compound	symmetry	method	result
Ti2Cr2O7	C2/m	PBE+U	E_form -2.74 eV per atom
GaBAsSb	P3m1	DFT-LDA	DOS within ~0.2 eV of EF 0.403 states/eV per atom; mean magnitude of the group velocity on the Fermi surface 8.452 10⁵ m/s